formula	symmetry	case	method	calculated band gap [eV]
In2Al2S3Se	Pm	+1.5% biaxial strain in the (010) plane	GW (G0W0 from PBE)	2.13
zinc aluminum lead oxide ZnAl2PbO6	P-6m2, hexagonal	-	HSEsol	0.00
iron palladium (FePd)	R-3m, rhombohedral	(11-20)-layered antiferromagnetic order	GGA-PBE	0.00
MgGeO2	P4mm	at 6 GPa	GW (G0W0 from PBE)	2.30